{"formula": "WAlB (tungsten aluminum boride)", "sg": "Cmcm", "xc": "r²SCAN + SOC + Boltzmann transport", "remark": "the same calculation in r2SCAN missed its lab check", "electron-phonon resistivity at 673 K along [100] [micro-ohm cm]": 34.4, "ρ_b(673 K), phonon-limited [micro-ohm cm]": 174, "phonon-limited electrical resistivity along c at 673 K [micro-ohm cm]": 60.3, "phonon-limited electrical resistivity at 673 K, averaged over directions [micro-ohm cm]": 58.4}
{"formula": "CaCu5-type LaCu5", "xc": "RPBE + Boltzmann transport", "remark": "the same calculation in r2SCAN missed its lab check", "electron-phonon resistivity at 673 K along [100] [micro-ohm cm]": 78.2, "phonon-limited electrical resistivity along c at 673 K [micro-ohm cm]": 31.1, "phonon-limited electrical resistivity at 673 K, averaged over directions [micro-ohm cm]": 51.9}
{"formula": "δ-Ni2Al3", "sg": "P-3m1", "xc": "r²SCAN + Boltzmann transport", "remark": "this method missed its lab check", "electron-phonon resistivity at 673 K along [100] [micro-ohm cm]": 11.2, "phonon-limited electrical resistivity along c at 673 K [micro-ohm cm]": 16.3, "phonon-limited electrical resistivity at 673 K, averaged over directions [micro-ohm cm]": 12.5}
{"formula": "LuOs2", "sg": "P63/mmc", "xc": "RPBE + Boltzmann transport", "remark": "the same calculation in r2SCAN missed its lab check; the mean free path is too short for Boltzmann transport to be reliable", "electron-phonon resistivity at 673 K along [100] [micro-ohm cm]": 241, "phonon-limited electrical resistivity along c at 673 K [micro-ohm cm]": 104, "phonon-limited electrical resistivity at 673 K, averaged over directions [micro-ohm cm]": 168}
{"formula": "D022 TaNi3", "sg": "I4/mmm", "xc": "PBEsol + Boltzmann transport", "remark": "the same calculation in r2SCAN missed its lab check", "electron-phonon resistivity at 673 K along [100] [micro-ohm cm]": 20.2, "phonon-limited electrical resistivity along c at 673 K [micro-ohm cm]": 29.7, "phonon-limited electrical resistivity at 673 K, averaged over directions [micro-ohm cm]": 22.6}
{"formula": "HfRuP", "sg": "P-62m", "xc": "RPBE + Boltzmann transport", "remark": "the same calculation in r2SCAN missed its lab check; the phonons aren't converged; the lattice has imaginary phonons at 295 K in one or more functionals; the mean free path is too short for Boltzmann transport to be reliable", "electron-phonon resistivity at 673 K along [100] [micro-ohm cm]": 926, "phonon-limited electrical resistivity along c at 673 K [micro-ohm cm]": 194, "phonon-limited electrical resistivity at 673 K, averaged over directions [micro-ohm cm]": 411}
{"formula": "MgAu2Ga", "sg": "P63/mmc", "xc": "RPBE + Boltzmann transport", "remark": "the same calculation in r2SCAN missed its lab check", "electron-phonon resistivity at 673 K along [100] [micro-ohm cm]": 20.0, "phonon-limited electrical resistivity along c at 673 K [micro-ohm cm]": 68.4, "phonon-limited electrical resistivity at 673 K, averaged over directions [micro-ohm cm]": 26.2}
{"formula": "C54-titanium disilicide", "case": "a < b < c", "xc": "RPBE + Boltzmann transport", "remark": "the same calculation in r2SCAN missed its lab check", "electron-phonon resistivity at 673 K along [100] [micro-ohm cm]": 28.2, "ρ_b(673 K), phonon-limited [micro-ohm cm]": 31.4, "phonon-limited electrical resistivity along c at 673 K [micro-ohm cm]": 32.1, "phonon-limited electrical resistivity at 673 K, averaged over directions [micro-ohm cm]": 30.5}